1. InRh4Sr2As3 (P-4m2): DFT (r2SCAN) interband ε2 (0.5 eV) 61, interband ε2 (0.75 eV) 51, interband ε2 (1 eV) 31, interband ε2 (1.25 eV) 26, interband ε2 (1.5 eV) 21, interband ε2 (2 eV) 14
2. Au3La2Ca (Cmmm): DFT (r2SCAN) field gradient Vzz (Ca) 0.65 ×10²¹ V/m², field gradient's asymmetry (Ca) 0.17, quadrupole coupling size (Ca) 0.644 MHz, highest NQR line (Ca) 0.138 MHz, field gradient Vzz (La) 3.54 ×10²¹ V/m², field gradient's asymmetry (La) 0.41
3. Y3AgAl8 (R3m): DFT (r2SCAN) states at the Fermi level per eV per atom of its element (Y 4d) 0.90, states at the Fermi level per eV per atom of its element (Ag 4d) 0.079, states at the Fermi level per eV per atom of its element (Al 3p) 0.29
4. Au6YCa2 (C2/m): DFT (r2SCAN) electrons per atom (filled shells, Y 4d) 2.3, band centre from the Fermi level (filled shells, Y 4d) -3.07 eV, electrons per atom (filled shells, Au 5d) 9.8, band centre from the Fermi level (filled shells, Au 5d) -4.60 eV
5. Sr2CoScO6 (C2/m): r²SCAN+U field gradient Vzz (Sc) -0.13 ×10²¹ V/m², field gradient's asymmetry (Sc) 0.68, quadrupole coupling size (Sc) 0.705 MHz, highest NQR line (Sc) 0.144 MHz
6. Al2AgZr (P4/mmm): DFT (r2SCAN) electrons per atom (filled shells, Zr 4d) 3.4, band centre from the Fermi level (filled shells, Zr 4d) -1.95 eV, electrons per atom (filled shells, Ag 4d) 9.7, band centre from the Fermi level (filled shells, Ag 4d) -5.36 eV, electrons per atom (filled shells, Al 3p) 2.2, band centre from the Fermi level (filled shells, Al 3p) -3.10 eV
7. CsNa2BO3 (Pmmn): DFT (r2SCAN) electrons per atom (filled shells, Cs 5p) 5.9, band centre from the valence band top (filled shells, Cs 5p) -7.82 eV, electrons per atom (filled shells, B 2p) 1.1, band centre from the valence band top (filled shells, B 2p) -3.93 eV, electrons per atom (filled shells, O 2p) 5.2, band centre from the valence band top (filled shells, O 2p) -2.32 eV
8. CaCuIn3 (I4mm): DFT (r2SCAN) electrons per atom (filled shells, Cu 3d) 9.8, band centre from the Fermi level (filled shells, Cu 3d) -3.18 eV, electrons per atom (filled shells, In 5s) 1.2, band centre from the Fermi level (filled shells, In 5s) -5.53 eV, electrons per atom (filled shells, In 5p) 2.4, band centre from the Fermi level (filled shells, In 5p) -2.85 eV